First-principles data

Crystal; Symmetry; Theory; Result
LaIr4Ga; P6/mmm; r2SCAN meta-GGA; "mean Bader basin volume (La) 19.7 Å³; mean Bader basin volume (Ir) 18.7 Å³; mean Bader basin volume (Ga) 11.9 Å³"
Zn11AgHf; C2/m; r2SCAN meta-GGA; "mean Bader basin volume (Hf) 16.9 Å³; mean Bader basin volume (Ag) 17.5 Å³; mean Bader basin volume (Zn) 14.4 Å³"
VNiZnO4; C2221; r2SCAN+U; "mean Bader basin volume (Zn) 10.5 Å³; mean Bader basin volume (Ni) 8.7 Å³; mean Bader basin volume (V) 6.7 Å³; mean Bader basin volume (O) 11.7 Å³"
PtY2B10; Pbam; r2SCAN meta-GGA; "mean Bader basin volume (Y) 14.2 Å³; mean Bader basin volume (Pt) 19.2 Å³; mean Bader basin volume (B) 8.7 Å³"
HgZnS2; I-42d; r2SCAN meta-GGA; "mean Bader basin volume (Hg) 24.5 Å³; mean Bader basin volume (Zn) 13.3 Å³; mean Bader basin volume (S) 26.1 Å³"
TlUCl5; C2/c; r2SCAN+U; "mean Bader basin volume (Tl) 33.7 Å³; mean Bader basin volume (U) 19.2 Å³; mean Bader basin volume (Cl) 34.6 Å³"
Pt2Mg8Ge; C2/m; r2SCAN meta-GGA; "mean Bader basin volume (Mg) 7.4 Å³; mean Bader basin volume (Pt) 52.5 Å³; mean Bader basin volume (Ge) 46.9 Å³"
BiN2F5; Immm; r2SCAN+rVV10; "mean Bader basin volume (Bi) 11.9 Å³; mean Bader basin volume (N) 16.7 Å³; mean Bader basin volume (F) 16.4 Å³"
Sn3MgSr; I-4m2; r2SCAN meta-GGA; "mean Bader basin volume (Sr) 22.4 Å³; mean Bader basin volume (Mg) 8.3 Å³; mean Bader basin volume (Sn) 39.4 Å³"
ZnPd5Mg2; Pbam; r2SCAN meta-GGA; "mean Bader basin volume (Mg) 5.3 Å³; mean Bader basin volume (Pd) 19.4 Å³; mean Bader basin volume (Zn) 11.8 Å³"
GaCu2Hf2; P4/mbm; r2SCAN meta-GGA; "mean Bader basin volume (Hf) 14.8 Å³; mean Bader basin volume (Cu) 16.7 Å³; mean Bader basin volume (Ga) 19.0 Å³"
Cr3K2Cl2F6; P21/c; r2SCAN+U; "mean Bader basin volume (K) 19.7 Å³; mean Bader basin volume (Cr) 11.5 Å³; mean Bader basin volume (Cl) 33.4 Å³; mean Bader basin volume (F) 14.6 Å³"
Al3Ni2Eu2; C2/m; r2SCAN meta-GGA; "mean Bader basin volume (Eu) 21.3 Å³; mean Bader basin volume (Ni) 24.6 Å³; mean Bader basin volume (Al) 14.6 Å³"
CaP6N12H4; Cmce; r2SCAN meta-GGA; "mean Bader basin volume (Ca) 12.5 Å³; mean Bader basin volume (P) 3.4 Å³; mean Bader basin volume (N) 16.0 Å³; mean Bader basin volume (H) 3.0 Å³"
Ag4Sr3Ge4; Immm; r2SCAN meta-GGA; "mean Bader basin volume (Sr) 19.8 Å³; mean Bader basin volume (Ag) 24.5 Å³; mean Bader basin volume (Ge) 26.2 Å³"
Al2Zn2La; I4/mmm; r2SCAN meta-GGA; "mean Bader basin volume (La) 23.0 Å³; mean Bader basin volume (Zn) 22.5 Å³; mean Bader basin volume (Al) 15.3 Å³"
ZnMgCa3; Pm-3m; r2SCAN meta-GGA; "mean Bader basin volume (Ca) 19.0 Å³; mean Bader basin volume (Mg) 47.5 Å³; mean Bader basin volume (Zn) 48.8 Å³"
RuSr2H6; Fm-3m; r2SCAN meta-GGA; "mean Bader basin volume (Sr) 18.3 Å³; mean Bader basin volume (Ru) 17.2 Å³; mean Bader basin volume (H) 9.3 Å³"
AgRhY3; C2/m; r2SCAN meta-GGA; "mean Bader basin volume (Y) 18.9 Å³; mean Bader basin volume (Rh) 32.2 Å³; mean Bader basin volume (Ag) 34.2 Å³"
In8Ni6Mg; R-3; r2SCAN meta-GGA; "mean Bader basin volume (Mg) 6.0 Å³; mean Bader basin volume (Ni) 15.7 Å³; mean Bader basin volume (In) 20.2 Å³"
SbSe2; R-3m; r2SCAN+rVV10; "mean Bader basin volume (Sb) 19.7 Å³; mean Bader basin volume (Se) 30.2 Å³"
thallous tungstate; P-3m1; r2SCAN meta-GGA; "mean Bader basin volume (Tl) 29.8 Å³; mean Bader basin volume (W) 11.6 Å³; mean Bader basin volume (O) 17.2 Å³"
Zn2RhBa3; Pnma; r2SCAN meta-GGA; "mean Bader basin volume (Ba) 35.0 Å³; mean Bader basin volume (Rh) 30.4 Å³; mean Bader basin volume (Zn) 35.2 Å³"
Cu4La3Sb4O2; I4/mmm; r2SCAN meta-GGA; "mean Bader basin volume (La) 21.4 Å³; mean Bader basin volume (Cu) 15.5 Å³; mean Bader basin volume (Sb) 29.4 Å³; mean Bader basin volume (O) 13.9 Å³"